HSE06 gives Ni2Nb2Si3Ge (P4mm) a density of states within about 0.2 eV of the Fermi level of 0.393 states/eV per atom.

Experimentally, SrMoO3 (Pm-3m) has a shear modulus of 70 GPa (cubic perovskite). PBEsol gives cubic SrMoO₃ (Pm3̄m) a density of states within about 0.2 eV of the Fermi level of 0.355 states/eV per atom, a shear modulus (Hill average) of 87.74 GPa, a Young's modulus (Hill average) of 229.9 GPa, an elastic constant C11 of 387.2 GPa, an elastic constant C12 of 109.2 GPa and an elastic constant C44 of 63.91 GPa.

r2SCAN predicts that CaPdSb (P63/mmc) has a density of states within about 0.2 eV of the Fermi level of 0.849 states/eV per atom.

N12-SX gives HfAgZn2 (Fm-3m) a density of states within about 0.2 eV of the Fermi level of 0.353 states/eV per atom and a mean Fermi velocity of 6.953 10⁵ m/s.